Computed values

formula	theory	remark	log10(kf/s⁻¹) at 200 °C, per site at unit coverages	log10(kf/s⁻¹) at 300 °C, per site at unit coverages	log10(kf/s⁻¹) at 400 °C, per site at unit coverages	common logarithm of the rate constant of the back reaction in s⁻¹ per site, at 300 °C and unit coverages
cyclo[CCHCHCH(O)CHCH](ads) + O(ads) → cyclo[CCCHCH(O)CHCH](ads) + OH(ads) on Ru(101̄5)	harmonic transition-state theory on rev-vdW-DF2	this method missed its lab check on barriers	-1.9	0.8	2.7	2.8